amorphous InGaZnO4 of low density (5.24 g/cm³), O atom (bonded to 1 In, 1 Ga and 2 Zn at 1.94 to 2.17 Å), defect-free, quenched sample 2 by r2SCAN with semicore states (remark: such values missed their lab check; a learned potential made the glass) -> NQCC C_Q for ¹⁷O 1.67 MHz